1. SnVS4 [C2/m, no. 12]: rVV10 density of states within about 0.2 eV of the Fermi level 0.471 states/eV per atom, spin polarisation near the Fermi level 58.80 %, largest spin moment on one atom 0.706 μB
2. 2H-GaCuO2 [P63/mmc, no. 194], neutral vacancy on the gallium sublattice (V_Ga), 32-atom supercell, elemental reference states: PBE (remark: doubtful: it includes the strain energy of another functional's geometry) formation energy 6.66 eV
3. Ni3Fe2 [R-3m, no. 166]: PBEsol (remark: doubtful: it includes the strain energy of another functional's geometry) formation energy 0.04 eV per atom
4. InGa4 [P4/nbm], (100) surface, 5.7 Å film: PBEsol density of states within about 0.2 eV of the Fermi level 0.434 states/eV per atom
5. AlInMgO4 [R3m, no. 160]: r2SCAN calculated widest gap near the Fermi level 3.312 eV, calculated gap between filled and empty levels 3.312 eV
6. half-Heusler BiPtY, neutral bismuth interstitial (Bi_i), periodic cell with 24 atoms: r2SCAN largest shift of a host atom 0.171 Å
7. ZrGeO4, (001) film, thickness ≈ 10 Å, S substituted for the outermost O: AM05 electron affinity 4.68 eV
8. NbTiHfN3 [Imm2, no. 44]: vdW-DF density of states within about 0.2 eV of the Fermi level 0.371 states/eV per atom